{"formula": "TiTl2TeO6", "sg": "R3, rhombohedral", "xc": "rev-vdW-DF2", "heat of formation [eV/atom]": -1.67}
{"formula": "Au8Mg", "sg": "P-31m, trigonal", "xc": "r2SCAN", "heat of formation [eV/atom]": -0.18}
{"formula": "B2 HgMg", "experimental value": "formation enthalpy -56.3 kJ/mol for HgMg, or -0.292 eV/atom (298 K, Knudsen effusion mass spectrometry)", "xc": "PBE", "heat of formation [eV/atom]": -0.23}
{"formula": "CaLa3H11", "sg": "R3m", "xc": "r2SCAN", "heat of formation [eV/atom]": -0.68}
{"formula": "Cu9K2S6", "sg": "P422, tetragonal", "xc": "r2SCAN", "heat of formation [eV/atom]": -0.46}
{"formula": "SnIrHf", "sg": "P-62m, hexagonal", "xc": "r2SCAN", "heat of formation [eV/atom]": -0.75}
{"formula": "Ga2PtIrBa2", "sg": "P2_1, monoclinic", "xc": "r2SCAN", "heat of formation [eV/atom]": -0.73}
{"formula": "K2H2TeO5", "sg": "C2/m, monoclinic", "xc": "r2SCAN", "heat of formation [eV/atom]": -1.38}